First-principles data

Hf$_3$Co$_3$GeSi$_2$ [P$\bar{6}$, #174], [11$\bar{2}$0]–[0001] shear strain: +2.25%
functional: PBEsol
density of states within about 0.2 eV of the Fermi level: 0.675 states/eV per atom
largest spin moment on one atom: 0.009 μB
energy relative to the unstrained cell: 2.981 meV/atom
shear stress: 2.987 GPa
spin polarisation near the Fermi level: 0.27 %

GeC [Pm, #6]
functional: PBEsol+SOC
density of states within about 0.2 eV of the Fermi level: 0.230 states/eV per atom

TaWO4 [Cmmm]
functional: PBE
density of states within about 0.2 eV of the Fermi level: 0.508 states/eV per atom

Nb4CN3 [Cmmm], +3.38% shear strain between [001] and [010]
functional: PBEsol
density of states within about 0.2 eV of the Fermi level: 0.403 states/eV per atom
energy relative to the unstrained cell: 5.000 meV/atom
shear stress: 4.395 GPa

RuZrTiN$_3$ (ruthenium zirconium titanium nitride) [P3m1, #156], keeping the HfZrTiN$_3$ lattice
functional: PBEsol
density of states within about 0.2 eV of the Fermi level: 0.488 states/eV per atom

rock-salt SnP [Fm-3m], +3% uniaxial strain along [001]
functional: PBE+D3(BJ)
density of states within about 0.2 eV of the Fermi level: 0.331 states/eV per atom
mean Fermi velocity: 13.34 10⁵ m/s
energy relative to the unstrained cell: 9.187 meV/atom
uniaxial stress, positive in tension: 4.387 GPa

Y-Sc-Cu compound Y$_3$ScCu$_4$ [Im$\bar{3}$m, #229], +1.5% (001) biaxial strain
functional: PBE
density of states within about 0.2 eV of the Fermi level: 0.669 states/eV per atom
energy relative to the unstrained cell: 3.098 meV/atom
mean in-plane stress, positive in tension: 1.713 GPa

LiFeHf$_2$O$_6$ (lithium iron hafnium oxide) [Pmm2, #25], under 8 GPa
functional: PBEsol
density of states within about 0.2 eV of the Fermi level: 0.390 states/eV per atom
spin polarisation near the Fermi level: -82.05 %
largest spin moment on one atom: 3.857 μB

Ge$_8$SiC [Imm2, #44], [100]–[010] shear strain: +1.12%
functional: r2SCAN+rVV10
density of states within about 0.2 eV of the Fermi level: 0.053 states/eV per atom
energy relative to the unstrained cell: 0.360 meV/atom
shear stress: 0.514 GPa

Pd-Ag-Cu-In compound Pd$_3$AgCuIn [P$\bar{6}$m2, #187], under 2.5 GPa
functional: PBEsol
density of states within about 0.2 eV of the Fermi level: 0.367 states/eV per atom

ordered Mg$_{0.5}$Zn$_{0.5}$ [P$\bar{6}$m2, #187], +0.75% (0001) biaxial strain
functional: r²SCAN
density of states within about 0.2 eV of the Fermi level: 0.284 states/eV per atom
mean Fermi velocity: 11.36 10⁵ m/s
energy relative to the unstrained cell: 0.661 meV/atom
mean in-plane stress, positive in tension: 0.739 GPa

AuHgPbP2 [Cm]
functional: PBE
density of states within about 0.2 eV of the Fermi level: 0.328 states/eV per atom

Pt$_3$NiGe$_2$Si$_2$ [Pm, #6], -4.5% biaxial (001) strain at constant perpendicular cell length
functional: r²SCAN
density of states within about 0.2 eV of the Fermi level: 0.256 states/eV per atom

MoTe$_2$ (molybdenum telluride), two-dimensional crystal, biaxial in-plane strain ε = +1.5%
functional: r²SCAN
remark: doubtful
density of states within about 0.2 eV of the Fermi level: 0.145 states/eV per atom

TaVSe$_5$ (tantalum vanadium selenide) [I4mm, #107]
functional: PBEsol
density of states within about 0.2 eV of the Fermi level: 0.665 states/eV per atom

Ni8CN [P4/mmm], spins ferromagnetic
functional: LDA
density of states within about 0.2 eV of the Fermi level: 1.608 states/eV per atom
spin polarisation near the Fermi level: -34.94 %
largest spin moment on one atom: 0.588 μB